Calculated properties

Na<sub>3</sub>MnP<sub>2</sub> (No. 72)
functional: DFT-PBE
maximum spin magnetic moment on a single atom: 2.670 μ_B

SnZnO<sub>2</sub> (No. 99), at 6 GPa
functional: GLLB-SC
m<sub>e</sub>*: 0.43 m_0

InGa2Al2As5 (Cm), +2% uniaxial strain along [010]
functional: DFT (LDA)
m<sub>e</sub>*: 0.02 m_0

HfSnS<sub>4</sub> (No. 164), +1.2% biaxial strain in the (0001) plane
functional: vdW-DF-cx
elastic strain energy: 3.105 meV/atom
average in-plane normal stress (+ tensile, − compressive): 1.812 GPa